crystal; symmetry; method; result
InTe; P6₃/mmc; PBE+D4+SOC; "shear modulus (Hill average) 13.25 GPa; Young's modulus (Hill average) 33.54 GPa; elastic constant C11 50.37 GPa; elastic constant C12 16.66 GPa; elastic constant C13 11.51 GPa; elastic constant C33 37.80 GPa"
Au₂ScGaO₄; P-3m1; SevenNet-0 (machine-learned potential); "shear modulus (Hill average) 37.07 GPa; Young's modulus (Hill average) 102.5 GPa; elastic constant C11 186.6 GPa; elastic constant C12 94.96 GPa; elastic constant C13 108.1 GPa; elastic constant C33 371.3 GPa"
Si₇Ge; P-43m; DFT-LDA; "shear modulus (Hill average) 61.84 GPa; Young's modulus (Hill average) 152.2 GPa; elastic constant C11 156.7 GPa; elastic constant C12 62.70 GPa; elastic constant C44 74.32 GPa"
wurtzite SiGe; P63mc; Tersoff (force field); "shear modulus (Hill average) 56.95 GPa; Young's modulus (Hill average) 140.1 GPa; energy relative to the P3m1 structure -0.57 meV/atom"
Ga₅BN₄P₂; P3m1; PET-OMAD-S (machine-learned potential); "shear modulus (Hill average) 79.28 GPa; Young's modulus (Hill average) 201.4 GPa; elastic constant C11 246.9 GPa; elastic constant C12 100.2 GPa; elastic constant C13 73.10 GPa; elastic constant C33 334.1 GPa"
Pt₂AuAg; Pmm2; SevenNet-0 (machine-learned potential); "shear modulus (Hill average) 31.96 GPa; Young's modulus (Hill average) 90.32 GPa; Poisson's ratio (Hill average) 0.413; longitudinal speed of sound in a polycrystal 3.534 km/s; transverse speed of sound in a polycrystal 1.359 km/s; elastic Debye temperature 179.6 K"
MgZrN₂; R-3m; WC; "shear modulus (Hill average) 133.1 GPa; Young's modulus (Hill average) 321.5 GPa; elastic constant C11 433.7 GPa; elastic constant C12 94.14 GPa; elastic constant C13 67.40 GPa"
CsLiTa2O6; Fm-3m; MACE-MPA-0+D3(BJ) (machine-learned potential); "shear modulus (Hill average) 113.1 GPa; Young's modulus (Hill average) 281.7 GPa"